First-principles data

Compound & Symmetry & Method & Volume per atom [Å³ per atom] \\
\hline
NiZn$_2$O$_4$ & No. 91 & r2SCAN+U & 10.0 \\
HfGaN$_2$ & No. 156 & r2SCAN+rVV10 & 11.9 \\
Zr$_2$KSbSe$_6$ & No. 162 & r2SCAN & 32.1 \\
Ga2Te & P42/ncm & r2SCANh & 28.4 \\